low-density a-InGaZnO₄ (ρ = 5.24 g/cm³), In atom (neighbours O at 2.07, 2.14, 2.16, 2.20, 2.28 and 2.60 Å; nearest metal Ga at 2.88 Å; 3.92 Å from the defect) at an O vacancy (charge +2; the missing O was bonded to 1 In, 1 Ga and 1 Zn; nearest metals Zn at 2.2 Å, Ga at 3.0 Å, Zn at 3.4 Å, In at 3.4 Å and Zn at 3.4 Å) by DFT (r2SCAN) (remark: such values missed their lab check, which had only other elements; a learned potential made the glass; the structure isn't a minimum in HSE06; includes a lasting rearrangement of the glass; the sign means little, as η is near 1) => ¹¹⁵In nuclear quadrupole coupling constant (C_Q) -299 MHz, asymmetry ηQ of the quadrupole coupling tensor 0.95